Computed values

Calculations on KMn2(PO4)3 [R-3c] with r2SCAN+U yield a mean atomic volume of 12 Å³/atom. With r2SCAN meta-GGA, we obtain for PbGaF5 [P212121] a mean atomic volume of 13 Å³/atom. With r2SCAN meta-GGA, we obtain for Zr2GeO6 [C2/c] an E_hull (compound itself excluded from the hull) of 32 meV/atom. Calculations on ordered Mg0.625Zn0.375O [I4/mmm] with the study of doping limits (r2SCAN, against HSE06's band edges) yield a p-type doping limit relative to the valence band maximum of -0.02 eV and an n-type doping limit (E_CBM − E_F) of 0.61 eV.